a single Cu adatom at a close-packed step of Au(100) by transition-state theory on r2SCAN+rVV10 (remark: this method missed its lab check on barriers) -> intralayer hop rate per path on the terrace, 25 °C 0.015 s⁻¹, intralayer hop rate per path on the terrace, 100 °C 12 s⁻¹, intralayer hop rate per path on the terrace, 250 °C 25000 s⁻¹, intralayer hop rate per path on the terrace, 400 °C 1.7e+06 s⁻¹